Task: estimate the PBEsol result for K2Au2SeS5 [C2, monoclinic].
Answer: ΔEf -0.44 eV per atom

Task: estimate the PBEsol result for ThCuSbO [P4/nmm, tetragonal].
Answer: ΔEf -1.79 eV per atom

Task: estimate the OFR2 result for NiTlSe [C2/m, monoclinic] (remark: doubtful: it includes the strain energy of another functional's geometry).
Answer: ΔEf -0.24 eV per atom

Task: estimate the OFR2 result for SrLa2Se2F4 [I4/mmm, tetragonal].
Answer: ΔEf -3.41 eV per atom

Task: estimate the HSE06 result for Cd2Sn2HgTe5 [Cm, monoclinic] (remark: doubtful: it includes the strain energy of another functional's geometry).
Answer: ΔEf -0.28 eV per atom

Task: estimate the PBEsol result for NbW3Se5Te3 [P3m1, trigonal] (remark: doubtful: it includes the strain energy of another functional's geometry).
Answer: ΔEf -0.39 eV per atom

Q: What does LDA give for BaAgGa3 [I4mm, tetragonal] (remark: doubtful: it includes the strain energy of another functional's geometry)?
A: The ΔEf is -0.40 eV per atom.

Q: What does r2SCAN give for CoPtNi2Si4 [Pmm2, orthorhombic] (remark: doubtful: it includes the strain energy of another functional's geometry)?
A: The ΔEf is -0.42 eV per atom.

Q: What does r2SCAN-L give for 1T-tantalum diselenide (remark: doubtful: it includes the strain energy of another functional's geometry)?
A: The ΔEf is -0.85 eV per atom.

Q: What does r2SCAN give for Nb4Co3Ni3Ti2 [Pm]?
A: The ΔEf is -0.19 eV per atom.

Q: What does PET-OMat-S (machine-learned potential) give for Hf2ZrNiSi4 [Pmm2, orthorhombic]?
A: The ΔEf is -0.49 eV per atom.

Task: estimate the AM05 result for Li2LuMnSe4 [P2/m] (remark: doubtful: it includes the strain energy of another functional's geometry).
Answer: ΔEf -1.17 eV per atom

Task: estimate the PBEsol result for AgCo4 [I4/m].
Answer: ΔEf 0.27 eV per atom

Q: What does r2SCAN give for MgHg6Se5Te2 [R3m, rhombohedral]?
A: The ΔEf is -0.35 eV per atom.

Task: estimate the r2SCAN+D3(BJ) result for AlS2 [P-1, triclinic].
Answer: ΔEf -0.98 eV per atom

Task: estimate the SCAN+rVV10 result for Ba2CaTcO6 [I4/m].
Answer: ΔEf -2.79 eV per atom

Q: What does r2SCAN+D3(BJ)-ATM give for CIN [Pmmn, orthorhombic]?
A: The ΔEf is 0.43 eV per atom.
Experimentally, CIN (R3m) has a formation enthalpy of 39.71 kcal/mol (298 K).

Task: estimate the r2SCAN+D3(BJ) result for Mo2SSe3 [Pmm2, orthorhombic].
Answer: ΔEf -0.82 eV per atom

Q: What does SCAN give for Sc3CuPt [P2/m, monoclinic] (remark: doubtful: it includes the strain energy of another functional's geometry)?
A: The ΔEf is -0.75 eV per atom.

Task: estimate the r2SCAN+rVV10 result for NaCaYF6 [P3, trigonal] (remark: doubtful: it includes the strain energy of another functional's geometry).
Answer: ΔEf -4.17 eV per atom

Task: estimate the r2SCAN result for Ge3SeTe2 [P3m1, trigonal].
Answer: ΔEf -0.07 eV per atom

Task: estimate the PBEsol result for Pd2Bi [Cmc21, orthorhombic].
Answer: ΔEf -0.23 eV per atom

Task: estimate the r2SCAN+SOC result for Ba2PdAg3Ga4 [P-4m2, tetragonal].
Answer: ΔEf -0.39 eV per atom

Q: What does LDA give for IrPtAg2Al4 [P4mm] (remark: doubtful: it includes the strain energy of another functional's geometry)?
A: The ΔEf is -0.50 eV per atom.